Computed values

r2SCAN run on Mg7Zr (I4/mmm) finished: nearest neighbours (Mg–Mg) = 3.08 Å, nearest neighbours (Mg–Zr) = 3.13 Å